{"formula": "AlB₇N₈", "sg": "No. 156", "case": "(0001) in-plane biaxial strain of +0.5%", "xc": "HSE06 hybrid DFT", "calculated energy gap [eV]": 4.79}
{"formula": "CaScAu₂Ga₂", "sg": "No. 164", "case": "at 2 GPa", "xc": "r2SCAN meta-GGA", "remark": "without LO-TO splitting", "ω_max(Γ) [1/cm]": 228}
{"formula": "MgYAlSn₂", "sg": "No. 156", "xc": "HSE06 hybrid DFT", "K_0 [GPa]": 57}
{"formula": "Rb₂BaSn₂Te₄", "sg": "No. 12", "case": "using the Cs₂BaSn₂Te₄ cell parameters", "xc": "HSE06 hybrid DFT", "lowest zone-center optical phonon frequency (negative if imaginary) [1/cm]": 28.17}
{"formula": "Ca₃LaPd₂Zn₄", "sg": "No. 5", "xc": "r2SCAN meta-GGA", "V/N [Å3/atom]": 22.1}
{"formula": "InAl3P4", "sg": "Cm", "xc": "GAM", "calculated minimum direct band gap [eV]": 2.261}
{"formula": "LaTi₂AlC", "sg": "No. 123", "xc": "DFT (PBEsol)", "calculated energy gap [eV]": 0.00}
{"formula": "PbGa₂S₂Se₂", "sg": "No. 66", "xc": "HSE12", "aggregate shear-wave velocity V_S [km s⁻¹]": 1.969, "Debye temperature from elastic constants [K]": 222.9}
{"formula": "Be₂ZnSSe₂", "sg": "No. 36", "xc": "DFT (PBEsol)", "remark": "without LO-TO splitting", "ω_max(Γ) [1/cm]": 543}
{"formula": "LaLuAg₂Cu₂Zn₆", "sg": "No. 44", "xc": "r2SCAN+D4", "density of states within about 0.4 eV of the Fermi energy [states/eV per atom]": 0.441, "ΔH_mix relative to LaAgCuZn₃ (P6̄m2) and LuAgCuZn₃ (P6̄m2) [meV/atom]": 8.475}
{"formula": "SrMnSn", "sg": "No. 129", "case": "using the BaMnSn cell parameters", "xc": "rVV10", "largest normal-mode wavenumber at the simulation cell's Brillouin-zone center [1/cm]": 165.3, "largest local spin magnetic moment μ_spin [μ_B]": 3.957}
{"formula": "Be₃CdZn₃Se₇", "sg": "No. 160", "xc": "r2SCAN meta-GGA", "V/N [Å3/atom]": 21.1}
{"formula": "CuAuSn₂Sb₂", "sg": "No. 115", "xc": "r2SCAN meta-GGA", "ΔH_mix relative to AuSnSb (F4̄3m) and CuSnSb (F4̄3m) [meV/atom]": 9.744}
{"formula": "HfRuC", "sg": "No. 189", "xc": "HSE06 hybrid DFT", "density of states within about 0.2 eV of the Fermi energy [states/eV per atom]": 0.392}
{"formula": "Ba₃LaC₄", "sg": "No. 139", "xc": "DFT (PBEsol)", "Voigt–Reuss–Hill shear modulus [GPa]": 21.33, "Young's modulus E in the Hill approximation [GPa]": 55.96, "elastic stiffness constant C11 [GPa]": 69.74, "elastic stiffness constant C12 [GPa]": 43.39, "elastic stiffness constant C13 [GPa]": 35.17, "elastic stiffness constant C33 [GPa]": 79.21}
{"formula": "Y₂AlInBr₈", "sg": "No. 2", "xc": "r2SCAN+rVV10", "volumetric mass density [g/cc]": 3.895, "mean distance to the closest neighbouring atom [Å]": 2.833, "a-axis lattice constant [Å]": 7.450, "cell parameter along the b axis [Å]": 7.644, "lattice parameter c [Å]": 8.354, "⟨d_NN⟩ (Br site, 3-fold coordination) [Å]": 3.010}
{"formula": "ordered Mg₀.₈Hg₀.₂O", "sg": "No. 87", "xc": "AM05", "lowest zone-center optical phonon frequency (negative if imaginary) [1/cm]": 102.2}
{"formula": "HfPtSSe₃", "sg": "No. 156", "case": "(0001) plane strained biaxially by +4.5%, remaining dimensions unchanged", "xc": "DFT-LDA", "calculated minimum direct band gap [eV]": 0.844}
{"formula": "K₂ZnGeCl₆", "sg": "No. 146", "case": "(101̄0) in-plane biaxial strain of +3%", "xc": "HSE06 hybrid DFT", "remark": "without LO-TO splitting", "ω_max(Γ) [1/cm]": 346}
{"formula": "Cd2GeSiP4", "sg": "I-4", "case": "on the lattice of Cd2GeSiAs4", "xc": "WC", "calculated energy gap [eV]": 0.50}
{"formula": "HfSiS₄", "sg": "No. 141", "xc": "BEEF-vdW", "K_0 [GPa]": 85}
{"formula": "Ba₂ZrGeO₆", "sg": "No. 225", "case": "using the Ba₂ZrSnO₆ cell parameters", "xc": "evGW0@r2SCAN", "calculated energy gap [eV]": 5.13}
{"formula": "Ta3Co2Rh3", "sg": "Cmmm", "xc": "HSE06 hybrid DFT", "V/N [Å3/atom]": 14.3}
{"formula": "Co3PdMn4", "sg": "Im-3m", "xc": "DFT-LDA", "magnetization M [μB per atom]": 2.11}
{"formula": "GaAl₃P₂Sb₂", "sg": "No. 115", "case": "+2% axial strain along [001] at fixed cross-section", "xc": "r2SCAN meta-GGA", "remark": "doubtful", "average high-frequency dielectric constant": 9.806, "orientationally averaged refractive index in the long-wavelength limit": 3.131}
{"formula": "Ga2Al3As3Sb2", "sg": "Imm2", "case": "+3% biaxial strain in the (001) plane, other dimensions held", "xc": "MACE-MPA-0+D3(BJ) (machine-learned potential)", "remark": "without LO-TO splitting", "ω_max(Γ) [1/cm]": 312}
{"formula": "B1 AlN", "case": "(001) in-plane biaxial strain of -0.5%", "xc": "HSE06 hybrid DFT", "calculated energy gap [eV]": 6.06, "measured": "unstrained AlN (wurtzite, P63mc): band gap 6.2 eV (298 K)"}
{"formula": "La5AgS8", "sg": "F-43m", "xc": "TASK", "hole eff. mass (directional harmonic avg.) [m_0]": 2.432}
{"formula": "B₄PAsSb₂", "sg": "No. 25", "xc": "rSCAN", "CBM effective mass [m_0]": 0.33}
{"formula": "Rb₂ZrClI₃Br₂", "sg": "No. 8", "xc": "r2SCAN meta-GGA", "V/N [Å3/atom]": 39.2}
{"formula": "EuZn₃In", "sg": "No. 107", "xc": "r2SCAN meta-GGA", "remark": "without LO-TO splitting", "ω_max(Γ) [1/cm]": 182}
{"formula": "Zr₂Cu₃Si", "sg": "No. 166", "xc": "r2SCAN meta-GGA", "density of states within about 0.2 eV of the Fermi energy [states/eV per atom]": 0.475, "spin polarization near E_F [%]": 4.79, "largest local spin magnetic moment μ_spin [μ_B]": 0.733, "isotropically averaged Drude plasma energy [eV]": 3.863, "basal-plane Drude plasma energy ħω_p [eV]": 3.752, "ħω_p,c [eV]": 4.076}